Computed values

ScPd2Zn3 in #191, Pt-for-Pd substitution, 25% Pt doping
functional: PBEsol
density of states N(E) averaged over approximately EF ± 0.4 eV: 0.531 states/eV per atom

Ti3Pt2PdZn2Al in #38, neutral Pt on the Zn site, 27-site supercell
functional: HSE06
density of states N(E) averaged over approximately EF ± 0.4 eV: 0.506 states/eV per atom

Sc3NiC4 in #71, W-for-Sc substitution (8-fold site), 1 in every 12 substituted
functional: r2SCAN-L
density of states N(E) averaged over approximately EF ± 0.4 eV: 0.360 states/eV per atom

BaCaIr2N2 in #115, neutral Ca on the Ir site, 24-site supercell
functional: r2SCAN+D3(BJ)-ATM+SOC
density of states N(E) averaged over approximately EF ± 0.4 eV: 0.341 states/eV per atom

AuCu3Sn4 in #164, neutral Cu on the Au site, 48-site supercell
functional: r2SCAN
density of states N(E) averaged over approximately EF ± 0.4 eV: 0.324 states/eV per atom

MoRu4Al3 in #139, neutral Ru on the Mo site, 32-site supercell
functional: r2SCAN+SOC
density of states N(E) averaged over approximately EF ± 0.4 eV: 0.537 states/eV per atom

Ba2Zn3Ga4Sn in #115, neutral Ga vacancy (site 1 of 3), 30-site supercell
functional: r2SCAN
density of states N(E) averaged over approximately EF ± 0.4 eV: 0.342 states/eV per atom

Mg6In2Ga in #189
functional: optPBE-vdW
remark: doubtful
density of states N(E) averaged over approximately EF ± 0.4 eV: 0.324 states/eV per atom

Hf2BN in #11
functional: r2SCAN
density of states N(E) averaged over approximately EF ± 0.4 eV: 0.268 states/eV per atom

Y6PtIn2 in #189
functional: PBEsol
density of states N(E) averaged over approximately EF ± 0.4 eV: 1.346 states/eV per atom

MgTi4S8 in R-3m, Se substituting for S (4-fold site), 12.5% Se
functional: r2SCAN
density of states N(E) averaged over approximately EF ± 0.4 eV: 0.494 states/eV per atom

Sr3Ag9In2 in #12
functional: HSE06
density of states N(E) averaged over approximately EF ± 0.4 eV: 0.373 states/eV per atom